Task: estimate the optB88-vdW result for a Cl atom occupying a Se lattice site (site 2 of 2) in NbW3S6Se2 in P3m1 (on 1 of 8 sublattice sites).
Answer: density of electronic states g(E) within roughly 0.4 eV on either side of the Fermi level 0.299 states/eV per atom

Q: What does SevenNet-0 (machine-learned potential) give for BaLa2SnO6(001) in P21/c (slab thickness = 8.7 Å)?
A: The surface energy per unit area is 0.97 J/m².

Q: What does r2SCAN give for ScZr8(10-10) in P6/mmm (slab thickness = 22.3 Å)?
A: The vacuum work function is 4.21 eV.

Task: estimate the r2SCAN result for a neutral Cl vacancy in In4ClI3 in Cmmm (32-atom cell, from the pure elements) (remark: doubtful: the cell's symmetry or starting geometry may have kept it from a lower structure).
Answer: formation enthalpy 3.13 eV

Q: What does HISS give for TaPd2Cu in I4/mmm?
A: The density of electronic states g(E) within roughly 0.4 eV on either side of the Fermi level is 0.402 states/eV per atom.

Task: estimate the HSE06 result for Nb4VGa3(100) in I4/mcm (slab thickness = 10.1 Å).
Answer: calculated electronic band gap 0.00 eV

Q: What does PBEsol give for P substituting for S (site 2 of 2) in a sheet of Sn3S5Se (1 in 20)?
A: The total magnetic moment per cell is 1 Bohr magnetons and the highest spin magnetic moment among all atomic sites is 0.247 Bohr magnetons.

Q: What does r2SCAN give for a Nb atom occupying a Ti lattice site in Zr3Ti2Sb3 in P63/mcm (on 1 of 8 sublattice sites)?
A: The unit-cell parameter a is 8.297 angstrom, the lattice parameter c is 5.588 angstrom, the average of the 8 shortest interatomic distances from the doping site is 2.895 angstrom and the atomic volume change ΔΩ/Ω0 is 0.272 %.

Task: estimate the HSE06 result for HfTiZnGa in I-4m2.
Answer: density of electronic states g(E) within roughly 0.2 eV on either side of the Fermi level 0.571 states/eV per atom and average Fermi velocity 3.936 10⁵ m/s

Q: What does rVV10 give for a sheet of Ta2BSe2 in R-3m (1L)?
A: The heat of formation is -0.66 eV per atom.

Q: What does PBEsol give for VNi7 in Fm-3m?
A: The density of electronic states g(E) within roughly 0.4 eV on either side of the Fermi level is 1.426 states/eV per atom, the spin polarization near the Fermi level is -17.64 % and the highest spin magnetic moment among all atomic sites is 0.517 Bohr magnetons.

Task: estimate the HSE06 result for the (001) surface of YPt4Ge in Pmma (20.5 Å film).
Answer: vacuum work function 3.82 eV

Q: What does r2SCAN give for V5W4Cr(110) in P4/mmm (slab thickness = 6.4 Å)?
A: The surface energy per unit area is 3.20 J/m².

Q: What does optPBE-vdW give for a neutral Sr interstitial in Sr2IrPt3Ge4 in P-4m2 (30-atom cell)?
A: The density of electronic states g(E) within roughly 0.4 eV on either side of the Fermi level is 0.418 states/eV per atom.

Q: What does r2SCAN give for MnFeAs(10-10) in P-62m (slab thickness = 10.7 Å)?
A: The density of electronic states g(E) within roughly 0.2 eV on either side of the Fermi level is 0.404 states/eV per atom, the spin polarization near the Fermi level is 18.86 % and the highest spin magnetic moment among all atomic sites is 3.756 Bohr magnetons.

Q: What does optPBE-vdW give for a (10-11) film of AgCu2Sn4 (ca. 7 Å thick, in the ordered crystal's own setting, outermost Sn sites occupied by In) (remark: doubtful)?
A: The density of electronic states g(E) within roughly 0.2 eV on either side of the Fermi level is 0.549 states/eV per atom.

Task: estimate the HSE06 result for a neutral Zn-site vacancy (site 3 of 3) in Ca2Zn4Ga3Si in P-4m2 (30-atom cell, μi = μi(pure element)) (remark: doubtful: it includes the strain energy of another functional's geometry).
Answer: formation enthalpy 0.16 eV

Task: estimate the r2SCAN result for a Ga atom occupying a Ge lattice site in GeSi12C in R3m (on 1 of 4 sublattice sites).
Answer: unit-cell parameter a 3.759 angstrom, lattice parameter c 65.01 angstrom, average of the 4 shortest interatomic distances from the doping site 2.352 angstrom and atomic volume change ΔΩ/Ω0 -0.033 %

Q: What does PBEsol+DMFT give for double perovskite Ca2CoTeO6(010) (slab thickness = 11.2 Å)?
A: The largest long-lived d-shell local moment in the paramagnetic state is 3.686 Bohr magnetons and the maximum short-time (τ = 0) d-shell moment is 3.724 Bohr magnetons.

Q: What does PET-OMat-S (machine-learned potential) give for a neutral H self-interstitial in Rb2KCoH6 in Fm-3m (40-atom cell, μi = μi(pure element))?
A: The formation enthalpy is 0.62 eV.

Q: What does PBEsol give for MnPdNiAu in I-4m2?
A: The density of electronic states g(E) within roughly 0.4 eV on either side of the Fermi level is 0.926 states/eV per atom and the highest spin magnetic moment among all atomic sites is 3.721 Bohr magnetons.

Task: estimate the PBEsol result for an As atom occupying a S lattice site (site 3 of 5) in NaPS3 in P21/m (on 1 of 24 sublattice sites).
Answer: total magnetic moment per cell 1 Bohr magnetons and highest spin magnetic moment among all atomic sites 0.302 Bohr magnetons

Q: What does HISS give for CaLaSe2(001) in I41/amd (slab thickness = 8.9 Å) (remark: doubtful: it includes the strain energy of another functional's geometry)?
A: The surface energy per unit area is 0.47 J/m².

Q: What does HSE06 give for Ag2CdSnS2Se2 in P1?
A: The calculated electronic band gap is 0.93 eV.

Task: estimate the r2SCAN result for CaMg2Ir(010) in Cmcm (slab thickness = 10.2 Å).
Answer: vacuum work function 2.55 eV

Q: What does rVV10 give for a vanadium atom occupying a Cu lattice site in copper metasilicate in Pmma (x_V = 25%) (remark: not the ground state)?
A: The total magnetic moment per cell is 3.927 Bohr magnetons and the highest spin magnetic moment among all atomic sites is 1.552 Bohr magnetons.

Task: estimate the PBEsol result for HfTe3Se in Ama2.
Answer: density of electronic states g(E) within roughly 0.4 eV on either side of the Fermi level 0.276 states/eV per atom, Voigt–Reuss–Hill shear modulus 25.45 GPa, Hill Young's modulus EH 59.37 GPa, highest zone-center phonon frequency of the computed cell 184.6 cm^-1, HfTe4–HfSe4 mixing energy (P4/mcc endmembers as reference) 3.764 meV atom⁻¹ and ν (Hill average) 0.167

Q: What does PBEsol give for ScTi7In2C4P2 in P3m1 (middle dopant pair) (remark: doubtful: the cell, or its vacuum, may be too small for this result)?
A: The pair association energy (negative favors association) is 0.303 eV.

Task: estimate the LDA result for yttrium disulfide(001) in P21/c (slab thickness = 7.7 Å).
Answer: ionization potential (IP) 6.46 eV

Task: estimate the SCAN result for ordered Sn0.5GeSi1.5C in Pm.
Answer: density of electronic states g(E) within roughly 0.4 eV on either side of the Fermi level 0.218 states/eV per atom

Task: estimate the HISS+SOC result for Ca4SnP(101) in P4/mmm (slab thickness = 12.3 Å).
Answer: vacuum work function 2.07 eV

Q: What does PBEsol give for a neutral Mg-on-Ag antisite defect (8-fold site) in Mg4Au2Ag3 in P-3m1 (36-atom supercell)?
A: The density of electronic states g(E) within roughly 0.4 eV on either side of the Fermi level is 0.267 states/eV per atom.